DFT results

Q: What does HSE06 hybrid DFT give for PaRb₂Sc₂Te₆ in C2/m?
A: The calculated least direct gap is 2.04 eV.

Q: What does HSE06 hybrid DFT give for K₃O₆Sb₂Y in P3̄m1?
A: The calculated least direct gap is 4.32 eV, the calculated band gap with spin-orbit coupling is 3.86 eV and the calculated least direct gap with spin-orbit coupling is 4.25 eV.

Task: estimate the HSE06 hybrid DFT result for CsGeI₆Np in C2.
Answer: calculated least direct gap 3.20 eV

Task: estimate the HSE06 hybrid DFT result for C₁₂H₇N₂O₇Pr in Cc (remark: 4f levels left out).
Answer: calculated least direct gap 3.04 eV

Task: estimate the HSE06 hybrid DFT result for Ag4PuF10 in I4/m.
Answer: calculated least direct gap 0.43 eV

Task: estimate the HSE06 hybrid DFT result for Cr₂Na₂S₆Sb in C2/m.
Answer: calculated least direct gap 2.10 eV and calculated band gap with spin-orbit coupling 0.63 eV

Q: What does r2SCAN meta-GGA give for tetragonal terbium digermanate (remark: 4f levels left out)?
A: The calculated least direct gap is 4.62 eV.

Q: What does r2SCAN+rVV10 give for AsCa₃P in C2/c?
A: The calculated least direct gap is 1.54 eV.

Q: What does HSE06 hybrid DFT give for CrCsS₄Sn in Pm?
A: The calculated least direct gap is 2.38 eV and the calculated band gap with spin-orbit coupling is 1.99 eV.

Q: What does r2SCAN+U give for SrInPuBr6 in P-31c?
A: The calculated least direct gap is 1.84 eV and the calculated band gap with spin-orbit coupling is 1.77 eV.

Q: What does HSE06 hybrid DFT give for CdPaBr6 in C2/m?
A: The calculated least direct gap is 2.79 eV.

Q: What does HSE06 hybrid DFT give for KLaO₂ in P6₃/mmc?
A: The calculated least direct gap is 5.28 eV and the calculated band gap with spin-orbit coupling is 5.22 eV.